Calculated properties

* SrAl2SnSi [P3m1]: DFT-r2SCAN absorption of a small sphere in water (400 to 700 nm) 6.3 μm²/μm³, absorption of a small sphere in water (700 to 1350 nm) 1.9 μm²/μm³